Calculated properties

C12H16I3KMnO15 (space group P1) / r2SCAN+U+rVV10 / average spin moment per Mn atom including induced moments 5 Bohr magnetons
RbCoTiS3 (space group P21/m) / r2SCAN (remark: With all its spins parallel, the crystal lies 25 meV per spin above this order in r2SCAN, which is far less than in the model. So its spins don't follow the model, and none of these values can be relied on) / average spin moment per Co atom including induced moments 1.71 Bohr magnetons
AlFeSrO$_4$ (space group I-4) / r2SCAN+U / average spin moment per Fe atom including induced moments 5 Bohr magnetons
RuPdO$_4$ (space group Cmmm) / r2SCAN / average spin moment per Ru atom including induced moments 1.76 Bohr magnetons